{"compound": "CoCuAl2", "space_group": "No. 67", "method": "EAM (force field)", "remark": "doubtful: it relaxed to a cell whose proportions differ from the given one's by over 8%; without LO-TO splitting", "highest optical phonon frequency at Γ [1/cm]": 328}
{"compound": "Hf6C5", "space_group": "No. 12", "method": "DFT (PBEsol)", "remark": "without LO-TO splitting", "highest optical phonon frequency at Γ [1/cm]": 675}